{"compound": "H interstitial close to the Ge(001)/GeO2 interface", "system": "2.5 Å into the Ge from interface 2, bonded to 1 O at charge +1, bonded to 1 Ge at charge -1", "method": "hybrid DFT (HSE06)", "remark": "one site in one model; includes a wider rearrangement of the stack; not converged with the cell's size; its depth differs with its charge; this method missed its lab check", "(+1/-1) charge transition level above the Ge VBM [eV]": 0.33, "(+1/-1) charge transition level below the CBM of Ge [eV]": 0.34, "(+1/-1) charge transition level above the a-GeO2 VBM [eV]": 3.51, "conduction band minimum of amorphous GeO2 minus the (+1/-1) charge transition level [eV]": 1.68}
{"compound": "H interstitial close to the Ge(001)/Al2O3 interface", "system": "2.2 Å into the amorphous Al2O3 from interface 2, the lower (001) face of Ge against Al2O3, bonded to 1 O at charge +1, bonded to 1 O at charge -1", "method": "DFT (r2SCAN)", "remark": "one site in one model; one charge is only metastable; the H stays a proton, with its electrons on the stack's own atoms; the same calculation in HSE06 missed its lab check", "(+1/0) charge transition level above the Ge VBM [eV]": 0.83, "(+1/-1) charge transition level above the Ge VBM [eV]": 0.41, "(0/-1) charge transition level above the Ge VBM [eV]": -0.01}